Calculated properties

crystal & symmetry & theory & remark & formation energy [eV per atom] \\
\hline
cubic ordered KI$_{0.75}$Cl$_{0.25}$ & Pm$\bar{3}$m, #221 & PBE+D3 & doubtful: it includes the strain energy of another functional's geometry & -1.86 \\
trigonal ordered PbZnS$_{0.75}$Te$_{1.25}$ & P3m1, #156 & MACE-MPA-0 (machine-learned potential) & - & -0.39 \\